DFT results

Q: What does rev-vdW-DF2 give for the reaction cyclo[CH(Si)CHCHCHCH]* → (Cp)* + Si* on Ru/Si-terminated CsCl-type RuSi(110)?
A: The r(Si···C) of the scissile bond in the transition structure is 2.43 Å, the magnitude of the imaginary vibrational wavenumber at the saddle point, slab kept rigid is 40 cm⁻¹, the Q_ads^TS (Bader, net) is -0.22 e and the ZPE correction to the forward barrier is -0.03 eV.

Q: What does rev-vdW-DF2 give for the reaction cyclo[CH(Si)CHCHCHCH]* → (Cp)* + Si* on Si-terminated C49-TiSi2(021) (axes a < c < b)?
A: The r(Si···C) of the scissile bond in the transition structure is 2.37 Å, the magnitude of the imaginary vibrational wavenumber at the saddle point, slab kept rigid is 128 cm⁻¹, the Q_ads^TS (Bader, net) is -0.48 e and the ZPE correction to the forward barrier is -0.04 eV.